Relaxed structures from a DFT study of the reaction O-H* + O-Ta(NtBu)(NEt2)2* → (O)2Ta(NtBu)(NEt2)* + HNEt2 (later ligand exchange; following O-H* + Ta(NtBu)(NEt2)3 → O-Ta(NtBu)(NEt2)2* + HNEt2; the grafted Ta is bonded to two O and one OH of the surface) on hydroxylated monoclinic HfO2(001), with 7.6 bridging OH per nm²

They can include metastable forms, forms that only their symmetry keeps from distorting, and reference structures, such as a clean host or a free molecule. Many lattices were held, and may come from another functional. Learned potentials proposed many of the starting structures, and made any amorphous part.

A slab (12 C, 44 H, 32 Hf, 3 N, 72 O and 1 Ta atoms), relaxed in r2SCAN+rVV10 with the first 36 atoms held:
164
Lattice="10.179 0 0 0 10.3684 0 0 0 30" pbc="T T F"
H 3.292 1.962 6
H 8.381 1.962 6.001
H 3.289 7.146 6
H 8.379 7.145 6
O 3.831 1.323 6.473
O 8.92 1.323 6.473
O 3.829 6.508 6.472
O 8.919 6.507 6.472
H 0.565 0.193 6.641
H 5.654 0.192 6.641
H 0.564 5.377 6.64
H 5.653 5.374 6.643
O 4.339 3.886 6.775
O 9.429 3.885 6.775
O 4.34 9.069 6.774
O 9.429 9.069 6.774
O 1.188 0.791 7.1
O 6.277 0.791 7.099
O 1.187 5.975 7.099
O 6.276 5.973 7.1
Hf 2.993 4.966 7.691
Hf 8.083 4.966 7.691
Hf 2.994 10.15 7.691
Hf 8.083 10.15 7.691
Hf 5.069 2.405 7.925
Hf 10.159 2.406 7.925
Hf 5.069 7.59 7.924
Hf 10.158 7.59 7.924
O 1.733 3.438 8.218
O 6.823 3.437 8.218
O 1.733 8.621 8.218
O 6.823 8.621 8.218
O 3.591 1.225 9.029
O 8.681 1.225 9.029
O 3.591 6.409 9.028
O 8.681 6.409 9.028
O 4.038 3.889 9.305
O 9.12 3.888 9.313
O 4.034 9.071 9.301
O 9.124 9.072 9.302
O 0.81 1.65 9.833
O 5.896 1.655 9.833
O 0.805 6.834 9.837
O 5.902 6.834 9.838
Hf 2.465 2.773 10.192
Hf 7.546 2.78 10.202
Hf 2.464 7.952 10.188
Hf 7.558 7.956 10.197
Hf 4.692 0.216 10.644
Hf 9.784 0.217 10.647
Hf 4.713 5.394 10.657
Hf 9.781 5.4 10.658
O 1.3 4.271 10.923
O 1.297 9.45 10.924
O 6.391 9.456 10.918
O 6.403 4.272 10.956
O 3.123 1.325 11.591
O 8.212 1.331 11.594
O 3.133 6.507 11.59
O 8.208 6.508 11.621
O 3.611 9.019 11.848
O 8.707 9.008 11.85
O 3.625 3.832 11.852
O 8.711 3.843 11.889
O 0.335 0.883 12.534
O 5.445 0.898 12.515
O 0.348 6.064 12.537
O 5.447 6.07 12.548
Hf 2.05 4.936 12.796
Hf 2.037 10.124 12.794
Hf 7.155 10.148 12.776
Hf 7.168 4.96 12.861
Hf 4.286 2.397 13.249
Hf 4.26 7.574 13.24
Hf 9.365 2.408 13.28
Hf 9.355 7.558 13.28
O 0.891 3.449 13.57
O 5.98 3.478 13.596
O 0.85 8.665 13.594
O 5.932 8.7 13.571
O 2.71 1.268 14.146
O 2.687 6.457 14.143
O 7.79 1.283 14.166
O 7.773 6.478 14.24
O 3.179 3.941 14.397
O 3.154 9.122 14.402
O 8.252 9.153 14.378
O 8.3 3.977 14.494
O 4.978 1.763 15.245
O 4.958 6.973 15.237
O 10.076 1.743 15.263
O 10.051 6.959 15.266
Hf 6.725 7.999 15.439
Hf 1.684 2.725 15.483
Hf 6.769 2.75 15.495
Hf 1.655 7.941 15.514
Hf 3.722 5.404 15.748
Hf 3.738 0.202 15.751
Hf 8.825 0.183 15.778
Hf 8.873 5.426 16.004
O 0.522 4.367 16.198
O 5.535 4.394 16.249
O 0.502 9.602 16.289
O 5.572 9.622 16.286
H 6.215 10.295 16.628
O 7.436 1.238 16.702
O 2.377 1.257 16.699
H 1.085 4.983 16.714
H 6.135 4.993 16.735
O 2.365 6.466 16.678
H 1.128 10.257 16.678
O 7.317 6.55 16.783
O 2.92 3.814 16.945
O 8.043 8.915 16.883
O 7.882 3.81 16.991
O 2.948 9.006 16.96
H 3.504 3.155 17.334
H 3.53 8.334 17.328
H 8.326 3.19 17.573
H 4.777 6.688 17.951
N 9.44 6.045 18.201
H 10.143 3.32 18.348
Ta 8.346 7.609 18.345
H 9.399 0.578 18.637
H 1.846 4.991 18.596
H 4.238 5.238 18.849
H 1.231 8.221 18.803
C 4.69 6.23 18.945
H 6.674 5.417 19.013
H 1.163 9.943 19.061
H 5.826 10.007 19.052
H 7.864 10.218 19.06
C 9.733 3.753 19.264
C 9.995 5.263 19.349
N 9.515 8.946 19.284
H 8.664 3.534 19.353
C 1.334 5.439 19.447
H 4.424 9.016 19.433
C 8.913 10.272 19.373
H 1.614 6.489 19.487
H 4.002 6.846 19.529
C 0.791 8.983 19.451
C 6.076 6.153 19.565
N 6.785 7.432 19.564
C 5.322 9.468 19.86
H 0.051 3.264 20.107
H 1.699 4.947 20.356
C 6.247 8.427 20.489
H 6 5.78 20.6
H 5.008 10.199 20.612
C 8.988 0.574 20.744
H 8.306 5.448 20.722
C 9.363 5.72 20.676
H 8.34 1.454 20.761
H 9.443 6.802 20.815
C 1.31 8.787 20.873
H 2.405 8.831 20.864
H 10.003 0.905 20.971
H 7.083 8.941 20.976
H 1.022 7.815 21.277
H 5.709 7.899 21.291
H 9.871 5.237 21.518
H 8.669 10.258 21.534
H 0.952 9.556 21.56

A slab (12 C, 44 H, 32 Hf, 3 N, 72 O and 1 Ta atoms), relaxed in r2SCAN+rVV10 with the first 36 atoms held:
164
Lattice="10.179 0 0 0 10.3684 0 0 0 30" pbc="T T F"
H 3.292 1.962 6
H 8.381 1.962 6.001
H 3.289 7.146 6
H 8.379 7.145 6
O 3.831 1.323 6.473
O 8.92 1.323 6.473
O 3.829 6.508 6.472
O 8.919 6.507 6.472
H 0.565 0.193 6.641
H 5.654 0.192 6.641
H 0.564 5.377 6.64
H 5.653 5.374 6.643
O 4.339 3.886 6.775
O 9.429 3.885 6.775
O 4.34 9.069 6.774
O 9.429 9.069 6.774
O 1.188 0.791 7.1
O 6.277 0.791 7.099
O 1.187 5.975 7.099
O 6.276 5.973 7.1
Hf 2.993 4.966 7.691
Hf 8.083 4.966 7.691
Hf 2.994 10.15 7.691
Hf 8.083 10.15 7.691
Hf 5.069 2.405 7.925
Hf 10.159 2.406 7.925
Hf 5.069 7.59 7.924
Hf 10.158 7.59 7.924
O 1.733 3.438 8.218
O 6.823 3.437 8.218
O 1.733 8.621 8.218
O 6.823 8.621 8.218
O 3.591 1.225 9.029
O 8.681 1.225 9.029
O 3.591 6.409 9.028
O 8.681 6.409 9.028
O 4.039 3.889 9.304
O 9.12 3.889 9.313
O 4.034 9.071 9.3
O 9.124 9.072 9.301
O 0.81 1.651 9.834
O 5.897 1.653 9.831
O 0.805 6.834 9.838
O 5.903 6.833 9.836
Hf 2.465 2.773 10.192
Hf 7.546 2.78 10.202
Hf 2.464 7.952 10.188
Hf 7.558 7.956 10.196
Hf 4.692 0.217 10.644
Hf 9.785 0.217 10.647
Hf 4.714 5.395 10.656
Hf 9.782 5.4 10.658
O 1.302 4.273 10.922
O 1.298 9.452 10.923
O 6.391 9.454 10.918
O 6.403 4.272 10.955
O 3.123 1.325 11.591
O 8.212 1.332 11.593
O 3.134 6.507 11.59
O 8.208 6.508 11.622
O 3.612 9.02 11.848
O 8.708 9.008 11.848
O 3.626 3.833 11.851
O 8.712 3.843 11.888
O 0.335 0.882 12.534
O 5.447 0.9 12.513
O 0.348 6.064 12.537
O 5.449 6.073 12.547
Hf 2.052 4.937 12.795
Hf 2.037 10.124 12.794
Hf 7.156 10.149 12.775
Hf 7.169 4.96 12.861
Hf 4.287 2.396 13.249
Hf 4.261 7.575 13.241
Hf 9.367 2.409 13.279
Hf 9.356 7.558 13.28
O 0.895 3.447 13.567
O 5.98 3.479 13.596
O 0.851 8.664 13.592
O 5.929 8.707 13.578
O 2.711 1.269 14.146
O 2.689 6.459 14.143
O 7.792 1.283 14.164
O 7.773 6.478 14.243
O 3.181 3.942 14.397
O 3.154 9.123 14.402
O 8.252 9.153 14.374
O 8.301 3.978 14.493
O 4.983 1.758 15.242
O 4.961 6.97 15.234
O 10.079 1.744 15.261
O 10.051 6.961 15.265
Hf 6.726 8.002 15.441
Hf 1.686 2.727 15.482
Hf 6.772 2.75 15.494
Hf 1.656 7.941 15.513
Hf 3.724 5.405 15.748
Hf 3.74 0.2 15.753
Hf 8.827 0.183 15.775
Hf 8.872 5.428 16.002
O 0.524 4.373 16.191
O 5.537 4.39 16.249
O 0.504 9.604 16.284
O 5.569 9.617 16.306
O 7.442 1.243 16.7
O 2.38 1.258 16.698
H 1.09 4.996 16.697
H 6.135 4.984 16.74
O 2.362 6.463 16.675
H 1.13 10.259 16.673
H 6.213 10.286 16.651
O 7.317 6.552 16.791
O 2.922 3.814 16.945
O 8.045 8.913 16.875
O 7.884 3.815 16.991
O 2.945 9.005 16.959
H 3.507 3.155 17.332
H 3.52 8.342 17.352
H 8.332 3.188 17.565
H 4.893 6.717 17.846
N 9.455 6.054 18.203
H 10.154 3.325 18.324
Ta 8.35 7.608 18.347
H 9.43 0.594 18.608
H 1.861 5.004 18.584
H 4.176 5.365 18.779
H 1.226 8.234 18.821
C 4.712 6.316 18.852
H 6.642 5.391 19.024
H 7.872 10.247 18.956
H 1.156 9.958 19.06
C 9.75 3.75 19.247
H 8.683 3.53 19.342
C 10.012 5.26 19.342
N 9.505 8.966 19.271
C 8.904 10.297 19.323
C 1.35 5.439 19.44
H 4.051 7.018 19.368
H 1.624 6.491 19.492
C 0.78 9.003 19.456
C 6.054 6.153 19.55
N 6.813 7.405 19.592
H 0.076 3.255 20.082
H 1.719 4.939 20.344
H 6.641 9.344 20.366
H 5.9 5.772 20.572
H 5.25 8.324 20.647
C 6.35 8.323 20.629
C 8.915 0.599 20.693
H 8.285 1.493 20.675
H 8.323 5.456 20.713
C 9.385 5.708 20.672
H 9.485 6.786 20.817
C 1.286 8.822 20.886
H 2.38 8.879 20.887
H 9.921 0.91 20.98
H 1.007 7.848 21.293
H 9.883 5.208 21.51
H 8.534 10.289 21.461
H 0.911 9.59 21.564
C 6.882 7.992 22.02
H 7.972 8.059 22.039
H 6.601 6.981 22.328
H 6.479 8.69 22.76

A slab (12 C, 44 H, 32 Hf, 3 N, 72 O and 1 Ta atoms), relaxed in r2SCAN+rVV10 with the first 36 atoms held:
164
Lattice="10.179 0 0 0 10.3684 0 0 0 30" pbc="T T F"
H 3.292 1.962 6
H 8.381 1.962 6.001
H 3.289 7.146 6
H 8.379 7.145 6
O 3.831 1.323 6.473
O 8.92 1.323 6.473
O 3.829 6.508 6.472
O 8.919 6.507 6.472
H 0.565 0.193 6.641
H 5.654 0.192 6.641
H 0.564 5.377 6.64
H 5.653 5.374 6.643
O 4.339 3.886 6.775
O 9.429 3.885 6.775
O 4.34 9.069 6.774
O 9.429 9.069 6.774
O 1.188 0.791 7.1
O 6.277 0.791 7.099
O 1.187 5.975 7.099
O 6.276 5.973 7.1
Hf 2.993 4.966 7.691
Hf 8.083 4.966 7.691
Hf 2.994 10.15 7.691
Hf 8.083 10.15 7.691
Hf 5.069 2.405 7.925
Hf 10.159 2.406 7.925
Hf 5.069 7.59 7.924
Hf 10.158 7.59 7.924
O 1.733 3.438 8.218
O 6.823 3.437 8.218
O 1.733 8.621 8.218
O 6.823 8.621 8.218
O 3.591 1.225 9.029
O 8.681 1.225 9.029
O 3.591 6.409 9.028
O 8.681 6.409 9.028
O 4.035 3.888 9.308
O 9.122 3.888 9.31
O 4.034 9.071 9.305
O 9.124 9.072 9.302
O 5.902 1.646 9.829
O 0.811 1.65 9.831
O 0.809 6.833 9.834
O 5.904 6.828 9.83
Hf 2.463 2.774 10.196
Hf 7.551 2.773 10.198
Hf 2.464 7.955 10.194
Hf 7.556 7.956 10.194
Hf 4.694 0.218 10.649
Hf 9.787 0.217 10.647
Hf 4.701 5.401 10.653
Hf 9.787 5.4 10.656
O 1.3 4.266 10.934
O 6.39 4.263 10.946
O 6.384 9.444 10.934
O 1.303 9.454 10.928
O 3.125 1.327 11.595
O 8.217 1.328 11.591
O 3.132 6.511 11.591
O 8.212 6.51 11.613
O 8.709 9.017 11.846
O 3.62 3.838 11.866
O 8.708 3.839 11.875
O 3.621 9.022 11.862
O 0.349 0.894 12.531
O 5.446 0.903 12.52
O 0.356 6.075 12.526
O 5.452 6.089 12.53
Hf 7.145 4.949 12.822
Hf 2.059 4.95 12.808
Hf 2.05 10.131 12.803
Hf 7.15 10.142 12.791
Hf 4.276 2.394 13.264
Hf 9.378 2.402 13.273
Hf 4.284 7.585 13.263
Hf 9.365 7.575 13.262
O 0.873 3.495 13.604
O 5.95 3.5 13.607
O 0.86 8.669 13.586
O 5.947 8.705 13.619
O 2.695 1.28 14.16
O 7.795 1.285 14.157
O 2.72 6.464 14.152
O 7.771 6.467 14.217
O 3.175 3.948 14.432
O 8.267 3.968 14.445
O 3.16 9.129 14.415
O 8.271 9.141 14.38
O 4.985 1.754 15.242
O 10.072 6.938 15.227
O 10.069 1.778 15.264
O 5 6.944 15.262
Hf 1.663 2.767 15.528
Hf 6.761 2.754 15.508
Hf 1.658 7.943 15.51
Hf 6.772 7.977 15.503
Hf 3.728 0.213 15.771
Hf 8.816 0.201 15.777
Hf 3.742 5.404 15.782
Hf 8.829 5.421 15.825
O 0.467 4.415 16.291
O 5.566 4.376 16.302
O 0.49 9.597 16.268
O 5.54 9.59 16.319
O 2.391 1.3 16.71
O 7.435 1.281 16.689
H 1.089 5.06 16.702
O 2.332 6.443 16.663
H 1.095 10.216 16.73
H 6.181 10.231 16.702
H 6.156 4.928 16.846
O 7.529 6.548 16.841
O 8.002 9.002 16.86
O 7.974 3.839 16.992
O 2.9 3.851 16.992
O 2.906 9.014 16.965
H 3.44 3.169 17.403
H 3.464 8.39 17.439
H 8.503 3.185 17.46
H 4.883 6.758 17.793
H 9.562 1.377 18.09
H 9.026 5.051 18.649
Ta 8.274 8.115 18.631
H 4.218 5.346 18.687
C 4.715 6.317 18.786
H 1.772 6.972 18.773
H 6.721 5.547 18.927
H 1.01 8.545 18.879
H 0.743 0.638 18.967
N 9.875 6.939 18.969
C 10.012 1.233 19.081
H 7.24 1.399 19.095
H 0.555 5.027 19.071
C 9.774 5.517 19.302
H 4.024 6.977 19.318
C 0.994 7.537 19.302
H 0.118 2.224 19.455
C 6.057 6.207 19.496
N 8.707 9.599 19.524
N 6.693 7.511 19.684
C 9.005 0.547 20.018
C 7.717 1.381 20.078
H 7.933 2.41 20.385
H 5.913 5.726 20.475
C 9.357 5.198 20.739
H 6.234 9.304 20.651
H 7.02 0.954 20.805
C 1.345 7.619 20.785
C 6.13 8.234 20.832
H 9.261 4.114 20.866
H 5.051 8.028 20.902
H 2.196 8.296 20.925
H 8.389 5.654 20.959
H 1.633 6.647 21.194
C 9.625 0.459 21.418
H 0.504 8.007 21.366
H 0.397 10.291 21.386
H 10.072 5.56 21.477
H 9.805 1.46 21.823
C 6.804 7.872 22.149
H 7.872 8.101 22.092
H 8.951 10.296 22.096
H 6.695 6.809 22.382
H 6.367 8.441 22.976

A slab (12 C, 44 H, 32 Hf, 3 N, 72 O and 1 Ta atoms), relaxed in r2SCAN+rVV10 with the first 36 atoms held:
164
Lattice="10.179 0 0 0 10.3684 0 0 0 30" pbc="T T F"
H 3.292 1.962 6
H 8.381 1.962 6.001
H 3.289 7.146 6
H 8.379 7.145 6
O 3.831 1.323 6.473
O 8.92 1.324 6.473
O 3.829 6.508 6.472
O 8.919 6.507 6.472
H 0.565 0.193 6.641
H 5.654 0.192 6.641
H 0.564 5.377 6.64
H 5.653 5.374 6.643
O 4.339 3.886 6.775
O 9.429 3.885 6.775
O 4.34 9.07 6.774
O 9.429 9.07 6.774
O 1.188 0.791 7.1
O 6.277 0.791 7.099
O 1.187 5.975 7.099
O 6.276 5.973 7.1
Hf 2.993 4.966 7.691
Hf 8.083 4.966 7.691
Hf 2.994 10.15 7.691
Hf 8.083 10.15 7.691
Hf 5.069 2.406 7.925
Hf 10.158 2.406 7.924
Hf 5.069 7.59 7.924
Hf 10.158 7.59 7.924
O 1.733 3.438 8.218
O 6.823 3.437 8.218
O 1.733 8.621 8.218
O 6.823 8.621 8.218
O 3.591 1.225 9.029
O 8.681 1.225 9.029
O 3.592 6.409 9.028
O 8.681 6.409 9.028
O 4.033 3.887 9.314
O 9.125 3.889 9.311
O 4.035 9.07 9.303
O 9.122 9.072 9.301
O 5.904 1.643 9.826
O 0.809 1.655 9.832
O 0.809 6.836 9.84
O 5.903 6.825 9.829
Hf 2.456 2.782 10.203
Hf 7.553 2.771 10.195
Hf 2.468 7.955 10.196
Hf 7.554 7.951 10.19
Hf 4.693 0.218 10.646
Hf 9.785 0.218 10.643
Hf 4.697 5.401 10.653
Hf 9.8 5.396 10.663
O 6.389 4.263 10.94
O 6.378 9.436 10.935
O 1.303 9.453 10.925
O 1.311 4.275 10.952
O 3.125 1.332 11.591
O 8.217 1.325 11.582
O 3.131 6.506 11.598
O 8.218 6.512 11.602
O 8.703 9.023 11.848
O 3.622 3.848 11.887
O 8.71 3.838 11.873
O 3.619 9.009 11.859
O 0.356 0.894 12.518
O 5.439 0.901 12.515
O 5.453 6.084 12.53
O 0.349 6.067 12.556
Hf 7.14 4.945 12.805
Hf 2.056 10.129 12.795
Hf 7.128 10.126 12.796
Hf 2.083 4.97 12.86
Hf 9.363 7.594 13.245
Hf 4.269 2.403 13.262
Hf 9.385 2.394 13.254
Hf 4.259 7.56 13.276
O 0.894 3.488 13.597
O 5.965 3.483 13.593
O 0.851 8.684 13.589
O 5.934 8.677 13.638
O 2.7 1.288 14.15
O 7.811 1.262 14.125
O 2.696 6.501 14.167
O 7.78 6.463 14.181
O 8.269 3.94 14.447
O 3.165 9.138 14.399
O 8.244 9.116 14.396
O 3.214 3.981 14.504
O 5.013 1.695 15.202
O 10.08 1.771 15.239
O 4.985 6.92 15.302
O 10.031 6.984 15.258
Hf 1.682 2.772 15.506
Hf 6.715 2.762 15.492
Hf 1.678 7.918 15.5
Hf 6.745 7.923 15.503
Hf 8.834 0.219 15.727
Hf 8.854 5.412 15.74
Hf 3.725 0.206 15.756
Hf 3.848 5.354 16.046
O 0.478 4.438 16.245
O 0.458 9.586 16.289
O 5.563 9.55 16.309
O 5.635 4.256 16.358
H 1.122 5.127 16.574
O 2.346 1.249 16.674
O 7.523 1.328 16.679
O 2.26 6.408 16.675
H 1.091 10.227 16.688
O 7.412 6.375 16.764
H 6.179 10.155 16.769
O 2.897 9.01 16.923
O 7.999 9.004 16.931
O 2.856 3.743 17.029
O 8.085 3.883 17.064
H 3.516 8.403 17.342
H 8.66 8.419 17.317
H 3.349 3.042 17.469
H 8.583 3.16 17.463
H 5.218 1.321 17.924
H 9.767 6.826 18.099
H 5.236 7.709 18.081
Ta 6.524 4.815 18.24
N 4.599 5.738 18.451
H 3.55 7.53 18.628
H 1.778 5.418 18.743
C 4.578 7.177 18.781
H 7.616 1.021 18.888
H 7.499 7.682 18.871
C 4.898 1.31 18.971
H 3.914 1.783 19.048
C 9.6 7.255 19.097
H 9.914 8.305 19.072
N 6.203 3.331 19.177
H 3.767 3.973 19.223
H 4.789 0.27 19.296
C 3.778 5.027 19.48
C 8.15 7.115 19.538
N 7.681 5.731 19.617
C 2.348 5.503 19.666
C 5.948 2.063 19.805
H 0.095 6.729 19.772
C 7.234 1.228 19.888
H 2.287 6.539 20.009
C 4.954 7.57 20.208
H 5.131 8.649 20.251
H 7.036 0.276 20.392
H 1.875 4.878 20.432
H 4.305 5.091 20.441
H 7.996 1.763 20.463
H 5.857 7.06 20.536
H 8.048 7.589 20.526
H 8.159 4.013 20.703
C 8.156 5.093 20.853
H 4.156 7.339 20.917
H 9.199 5.39 21.041
C 5.406 2.269 21.226
H 4.499 2.879 21.217
H 5.167 1.302 21.681
H 6.152 2.767 21.85
H 6.279 5.107 21.924
C 7.313 5.424 22.08
H 7.313 6.494 22.305
H 7.703 4.902 22.96

A slab (12 C, 44 H, 32 Hf, 3 N, 72 O and 1 Ta atoms), relaxed in r2SCAN+rVV10 with the first 36 atoms held:
164
Lattice="10.179 0 0 0 10.3684 0 0 0 30" pbc="T T F"
H 3.292 1.962 6
H 8.381 1.962 6.001
H 3.289 7.146 6
H 8.379 7.145 6
O 3.831 1.323 6.473
O 8.92 1.324 6.473
O 3.829 6.508 6.472
O 8.919 6.507 6.472
H 0.565 0.193 6.641
H 5.654 0.192 6.641
H 0.564 5.377 6.64
H 5.653 5.374 6.643
O 4.339 3.886 6.775
O 9.429 3.885 6.775
O 4.34 9.07 6.774
O 9.429 9.07 6.774
O 1.188 0.791 7.1
O 6.277 0.791 7.099
O 1.187 5.975 7.099
O 6.276 5.973 7.1
Hf 2.993 4.966 7.691
Hf 8.083 4.966 7.691
Hf 2.994 10.15 7.691
Hf 8.083 10.15 7.691
Hf 5.069 2.406 7.925
Hf 10.158 2.406 7.924
Hf 5.069 7.59 7.924
Hf 10.158 7.59 7.924
O 1.733 3.438 8.218
O 6.823 3.437 8.218
O 1.733 8.621 8.218
O 6.823 8.621 8.218
O 3.591 1.225 9.029
O 8.681 1.225 9.029
O 3.592 6.409 9.028
O 8.681 6.409 9.028
O 4.031 3.886 9.314
O 9.125 3.888 9.31
O 4.035 9.07 9.303
O 9.123 9.072 9.302
O 5.905 1.643 9.824
O 0.809 1.653 9.832
O 0.81 6.834 9.838
O 5.903 6.824 9.827
Hf 2.456 2.78 10.204
Hf 7.555 2.769 10.195
Hf 2.466 7.957 10.196
Hf 7.553 7.953 10.19
Hf 4.695 0.218 10.647
Hf 9.785 0.218 10.645
Hf 4.694 5.401 10.653
Hf 9.799 5.396 10.661
O 6.385 4.257 10.94
O 6.38 9.438 10.935
O 1.301 9.452 10.927
O 1.308 4.27 10.955
O 3.125 1.331 11.595
O 8.218 1.326 11.586
O 3.128 6.509 11.598
O 8.221 6.511 11.596
O 3.619 3.848 11.892
O 8.711 3.835 11.871
O 3.619 9.016 11.858
O 8.704 9.026 11.85
O 0.356 0.895 12.522
O 5.444 0.906 12.512
O 5.455 6.086 12.519
O 0.352 6.069 12.552
Hf 7.138 4.942 12.8
Hf 2.054 10.13 12.799
Hf 7.133 10.131 12.8
Hf 2.077 4.962 12.858
Hf 9.362 7.593 13.242
Hf 4.266 2.394 13.267
Hf 9.384 2.393 13.265
Hf 4.267 7.563 13.265
O 0.889 3.491 13.616
O 5.947 3.499 13.608
O 0.854 8.679 13.588
O 5.942 8.678 13.625
O 7.813 1.263 14.136
O 2.692 1.282 14.16
O 2.715 6.481 14.173
O 7.784 6.466 14.162
O 8.258 3.935 14.43
O 3.162 9.131 14.402
O 8.247 9.121 14.404
O 3.208 3.972 14.513
O 5.003 1.686 15.191
O 10.035 6.973 15.249
O 10.082 1.768 15.262
O 4.995 6.926 15.26
Hf 1.687 2.776 15.534
Hf 6.699 2.763 15.502
Hf 1.67 7.915 15.496
Hf 6.745 7.93 15.501
Hf 8.853 5.4 15.718
Hf 3.729 0.191 15.762
Hf 8.828 0.216 15.752
Hf 3.844 5.38 15.985
O 0.459 4.427 16.263
O 0.464 9.578 16.294
O 5.578 9.59 16.273
O 5.575 4.233 16.4
H 1.106 5.097 16.619
O 2.387 1.275 16.701
O 7.485 1.301 16.685
O 7.402 6.342 16.716
O 2.269 6.409 16.668
H 1.09 10.194 16.731
H 6.199 10.227 16.691
O 2.9 8.979 16.937
O 8.002 8.978 16.938
O 8.039 3.847 17.008
O 2.821 3.83 17.065
H 3.396 8.307 17.416
H 8.583 8.396 17.439
H 8.587 3.192 17.456
H 3.224 3.143 17.604
H 4.81 2.439 17.715
Ta 6.561 4.9 18.244
H 6.256 7.763 18.159
H 9.782 6.999 18.411
N 4.908 6.19 18.505
H 4.646 8.326 18.496
H 5.696 1.22 18.59
C 5.139 2.16 18.721
H 0.081 4.567 18.822
C 5.385 7.568 18.786
H 2.106 6.764 18.886
H 3.255 1.18 19.122
N 6.045 3.208 19.205
H 3.498 4.824 19.243
N 7.789 5.439 19.437
H 8.585 2.088 19.476
C 3.92 5.787 19.538
C 9.486 7.158 19.458
H 8.678 7.894 19.497
H 7.406 0.792 19.65
C 3.927 1.889 19.615
C 2.774 6.768 19.745
H 3.364 2.804 19.822
C 10.057 4.734 19.885
H 3.114 7.793 19.911
H 0.174 7.564 19.982
C 7.809 1.684 20.133
C 9.007 5.837 20.081
C 5.789 7.867 20.227
H 9.693 3.8 20.321
H 6.327 8.821 20.254
C 6.74 2.737 20.415
H 0.823 4.988 20.369
H 4.436 5.621 20.496
H 4.221 1.458 20.574
H 2.212 6.478 20.637
H 6.451 7.087 20.601
H 7.196 3.603 20.892
H 4.933 7.952 20.899
H 8.287 1.374 21.068
H 6.011 2.325 21.125
C 8.796 6.046 21.589
H 8.105 6.869 21.786
H 8.391 5.14 22.047
H 9.749 6.279 22.075
